Calculated properties

compound	case	functional	remark	surface energy (mean of both faces) [J/m2]	energy relative to the bulk monoclinic (P21/c) phase [meV per cation]	magnitude of the difference between its faces' vacuum levels [eV]
vacuum-separated ZrO2 (110) slab containing 5 cation planes and constructed from the cubic structure (space group Fm-3m)	uncovered surfaces, symmetry kept fixed	r2SCAN on r2SCAN+rVV10 geometries	not checked against measurements; keeps its phase only while its symmetry is held	1.61	899.7	0.00